Crystal, Space group, System, Functional, Result
tantalum ruthenium silicide (TaRu2Si), P4/mmm, on the lattice of WRu2Si, LDA, density of electronic states g(E) within roughly 0.2 eV on either side of the Fermi level 0.721 states/eV per atom; average band velocity magnitude at EF 4.888 10⁵ m/s
Bi3AlSe6, R3m, -, GFN1-xTB (tight binding), lowest optical-branch frequency at the BZ center (negative for an imaginary mode) 11.17 cm⁻¹